1. Hf4GaGeC2 in P-6m2, #187: DFT (PBEsol) density of states within about 0.2 eV of the Fermi energy 0.332 states/eV per atom
2. ZnSe2 in Fm-3m, #225: HSEsol density of states within about 0.2 eV of the Fermi energy 0.485 states/eV per atom, mean magnitude of the group velocity on the Fermi surface 10.39 10⁵ m/s
3. ordered Mg0.25Cd0.75Se in C2/m, #12, uniaxial strain ∥ [100]: +3%, transverse dimensions constant: vdW-DF density of states within about 0.2 eV of the Fermi energy 0.074 states/eV per atom
4. HfMnC in P-62m, #189: rSCAN density of states within about 0.2 eV of the Fermi energy 0.422 states/eV per atom
5. Ti6CuTeSe in P-6, #174: DFT-LDA density of states within about 0.2 eV of the Fermi energy 0.739 states/eV per atom
6. YVOSe2 in C2/m, #12, in the ferromagnetic phase: BEEF-vdW density of states within about 0.2 eV of the Fermi energy 0.603 states/eV per atom, spin polarization near E_F 96.11 %, highest spin magnetic moment among all atomic sites 1.903 Bohr magnetons
7. Fe3InCd2 in P4/mmm, #123: DFT (PBEsol) density of states within about 0.2 eV of the Fermi energy 0.738 states/eV per atom, spin polarization near E_F -44.72 %, highest spin magnetic moment among all atomic sites 2.608 Bohr magnetons, E_MCA/V (easy axis positive) -1.831 MJ/m³, orbital moment of the most magnetic element 0.076 Bohr magnetons, shear modulus (VRH average) 46.33 GPa
8. CrRhGa in P3m1, #156: rMGGAC (remark: doubtful) density of states within about 0.2 eV of the Fermi energy 0.446 states/eV per atom, spin polarization near E_F 55.17 %, highest spin magnetic moment among all atomic sites 3.494 Bohr magnetons
9. TaIr2 in Fd-3m: PBEsol+SOC density of states within about 0.2 eV of the Fermi energy 0.995 states/eV per atom
10. Fe2Co3Mn4 in C2/m, #12, in the Fe2Co3Pt4 lattice: HSE06 hybrid DFT density of states within about 0.2 eV of the Fermi energy 0.288 states/eV per atom, spin polarization near E_F -21.32 %, highest spin magnetic moment among all atomic sites 3.983 Bohr magnetons
11. V2MoTe6 in C2/m, #12, uniaxial strain ∥ [100]: +1.5%, transverse dimensions constant: optB86b-vdW (remark: doubtful) density of states within about 0.2 eV of the Fermi energy 0.433 states/eV per atom
12. Hf2Ni3CuAl2 in P3m1, #156, P = 6 GPa: DFT (PBEsol) density of states within about 0.2 eV of the Fermi energy 0.462 states/eV per atom
13. RuAl3Co2 in P3m1, #156: mTASK density of states within about 0.2 eV of the Fermi energy 0.543 states/eV per atom, spin polarization near E_F -44.26 %, highest spin magnetic moment among all atomic sites 2.220 Bohr magnetons
14. Ni5Cu2 in Immm: BEEF-vdW density of states within about 0.2 eV of the Fermi energy 1.402 states/eV per atom, spin polarization near E_F -74.32 %, highest spin magnetic moment among all atomic sites 0.551 Bohr magnetons
15. YV2Ru3 in P4/mmm, #123: DFT-LDA density of states within about 0.2 eV of the Fermi energy 0.884 states/eV per atom
16. Co3Ni in P63/mmc, #194, ε_[1-100] = -0.8%, uniaxial: DFT (PBEsol) density of states within about 0.2 eV of the Fermi energy 0.675 states/eV per atom, spin polarization near E_F -53.48 %, highest spin magnetic moment among all atomic sites 1.616 Bohr magnetons, energy difference ΔE with respect to the unstrained lattice 0.660 meV per atom, uniaxial stress (+ tensile, − compressive) -2.653 GPa